Simulation summary

Co2FeAl (space group P4/mmm) by r²SCAN → mass density 7.33 g/cc, decomposition energy (negative if stable) 31 meV atom⁻¹, E$_{coh}$ per atom 4.79 eV atom⁻¹, density of states at the Fermi level 0.21 per eV per atom
BiGeTe2 (space group P-3m1) by r2SCAN+rVV10 → formation energy per atom -0.08 eV atom⁻¹
KB4C2N3 (space group Cmcm), neutral N vacancy, N-rich by r²SCAN → formation enthalpy 6.92 eV
K$_2$Nd$_{18}$Te$_{21}$ (space group P$\bar{6}$2m) by r2SCAN+rVV10 → mass density 6.38 g/cc, decomposition energy (negative if stable) 20 meV atom⁻¹, density of states at the Fermi level 0.49 per eV per atom
Ac$_5$Mg$_2$AlSi$_2$N$_{10}$ (space group P2$_1$/m) by HSE06 → computed E$_g$^dir 1.96 eV, computed energy gap including spin-orbit interaction 1.69 eV
HfGe$_2$O$_6$ (space group C2/c) by r²SCAN → magnetization M 0.00 μB/atom
AlHfTaN$_4$(001) (space group P4$_1$22) by r²SCAN (remark: may be polar) → surface energy per unit area 2.10 J/m2
Hf$_2$ReN$_5$ (space group Pnnm) by HSE06 → computed E$_g$^dir 2.91 eV, computed energy gap including spin-orbit interaction 2.80 eV